Calculated properties

formula	symmetry	system	measured	functional	remark	result
CdTe5	Pmna	-0.5% uniaxial strain along [010]	-	PBE+D3(BJ)	doubtful	strain energy Es 0.181 meV atom⁻¹
Pb4SnSe5	I4/mmm	-	-	GFN1-xTB (tight binding)	-	G_VRH 46.35 GPa; Hill Young's modulus EH 120.1 GPa; C11 162.8 GPa; C12 130.3 GPa; C13 1.50 GPa; C33 288.0 GPa
TiNbRu4	F-43m	-	-	MACE-MPA-0 (machine-learned potential)	-	lowest optical phonon frequency at Γ (imaginary shown as negative) -69.69 cm^-1
Mn3Zn9B5	P-62m	-	-	DFT (PBE)	-	volume 11.5 Å^3/atom
CaZnO2	R3m	R3m order with 38% unlike pairs	-	DFT (r2SCAN)	-	volume 11.6 Å^3/atom
LaCuTi2O6	P4/mmm	-	-	DFT (PBE)	-	G_VRH 64.53 GPa; Hill Young's modulus EH 173.4 GPa; C11 318.2 GPa; C12 97.39 GPa; C13 134.6 GPa
Cr2PbGeI2	-	sheet	-	DFT (PBE)	-	a-axis lattice constant 4.107 Å; mean nearest-neighbour (NN) spacing 2.789 Å; vertical distance between the top and bottom atoms 7.905 Å; shortest I–neighbor distance in the first coordination shell 2.813 Å; maximum first-shell bond length around iodine 2.868 Å
InGaSb2	P3m1	-	-	PET-OMAD-S (machine-learned potential)	-	volume 31.5 Å^3/atom
rock-salt AgF	-	-	-	AM05	doubtful	DOS near EF (about ±0.2 eV) 0.160 states/eV per atom
BaSrHf2O6	Amm2	-	-	DFT (PBE)	-	calculated lowest direct bandgap 4.079 eV
Zn2PBr	R3m	+2% biaxial strain in the (0001) plane	-	rev-vdW-DF2	without LO-TO splitting	highest Γ-point phonon frequency 342 cm^-1
SiC	Cm	-	SiC (cubic, F-43m): smallest direct gap = 6.0 eV (300 K)	DFT (PBEsol)	-	calculated lowest direct bandgap 2.306 eV
Sr2SbCl	P3m1	on the lattice of Ca2SbCl	-	DFT (r2SCAN)	-	calculated band gap 1.46 eV
Sc3InGaN5	I4mm	-	-	DFT (PBEsol)	doubtful	orientationally averaged effective hole mass (harmonic average) 0.319 m₀
Al5GaN6	P3m1	-	-	DFT (r2SCAN)	-	volume 10.6 Å^3/atom
Ti8Ge7C	F-43m	-	-	PET-OMat-S (machine-learned potential)	-	volume 22.3 Å^3/atom
ScAgGe	P-62m	-	-	PET-OMat-S (machine-learned potential)	-	volume 18.7 Å^3/atom
VNi3Si8	Cmmm	-	-	DFT (r2SCAN)	-	DOS near EF (about ±0.4 eV) 0.367 states/eV per atom
LaTiO3	P3m1	on the lattice of LaLuO3	unstrained LaTiO3 (phase not stated): saturation moment per atom = 0.0014 μB (4.2 K, weak ferromagnet)	WC	-	net magnetic moment μ 0.20 μ_B/atom
CuAu-ordered CuInTe2	P-4m2	-	CuInTe2 (I-42d): formation enthalpy = -107.1 kJ/mol	rev-vdW-DF2	-	formation energy per atom -0.19 eV/atom
rock-salt ZrC	-	-	-	DFT (PBEsol)	-	DOS near EF (about ±0.2 eV) 0.153 states/eV per atom; mean Fermi velocity ⟨vF⟩ 5.609 10⁵ m/s
Rb6TiVO7	Pc	-	-	PBE+U	-	volume 22.0 Å^3/atom
HfRe2	P6_3/mmc	+0.75% biaxial strain in the (0001) plane	-	DFT (r2SCAN)	-	volume 17.2 Å^3/atom
LaScSi	I4/mmm	-	-	PET-OMAD-S (machine-learned potential)	-	formation energy per atom -0.61 eV/atom